Simulation summary

Ni5Pt2 (C2/m) by r2SCAN => total DOS at the Fermi energy calculated with SOC 1.09 per eV per atom, SOC-corrected cohesive energy 4.81 eV per atom
Ir3Cu2 (R-3m) by r2SCAN => total DOS at the Fermi energy calculated with SOC 0.77 per eV per atom, SOC-corrected cohesive energy 5.33 eV per atom
Sc2Ni2Sn3 (Cmcm) by r2SCAN => total DOS at the Fermi energy calculated with SOC 0.51 per eV per atom
NbPdPt6 (Fmmm) by r2SCAN => total DOS at the Fermi energy calculated with SOC 0.63 per eV per atom
Ni14IrCu (Amm2) by r2SCAN => total DOS at the Fermi energy calculated with SOC 1.16 per eV per atom, SOC-corrected cohesive energy 4.61 eV per atom
Pd2InSn (Imma) by r2SCAN => total DOS at the Fermi energy calculated with SOC 0.28 per eV per atom
WRhZn (P4/nmm) by r2SCAN => total DOS at the Fermi energy calculated with SOC 0.30 per eV per atom, SOC-corrected cohesive energy 4.99 eV per atom
Au7Sb (C2/m) by r2SCAN => total DOS at the Fermi energy calculated with SOC 0.29 per eV per atom
Au5Ga2Ge2 (C2/m) by r2SCAN => total DOS at the Fermi energy calculated with SOC 0.37 per eV per atom
Fe2PtAl (F-43m) by r2SCAN => total DOS at the Fermi energy calculated with SOC 0.48 per eV per atom, SOC-corrected cohesive energy 4.96 eV per atom
V12FeSn3 (Pmmm) by r2SCAN => total DOS at the Fermi energy calculated with SOC 1.03 per eV per atom
SrAu2Si2 (I4/mmm) by r2SCAN => total DOS at the Fermi energy calculated with SOC 0.30 per eV per atom